First-principles data

According to B3LYP-D4/C-PCM with 12 explicit outer waters, the uncharged aqueous species [Y(C2H5O7P2)(H2O)6] (square antiprismatic, singlet, ligand bound by 2 phosphoryl O, protonated at alcohol O and phosphoryl O; ligand, in any protonation state: 1-hydroxyethane-1,1-diphosphonate) has a mean yttrium–phosphoryl oxygen bond length of 2.303 angstrom, a mean yttrium–oxygen distance for inner-sphere water ligands of 2.435 angstrom, a count of donated hydrogen bonds to outer-sphere water of 7 and a number of solute–outer water hydrogen bonds with the solute as acceptor of 7.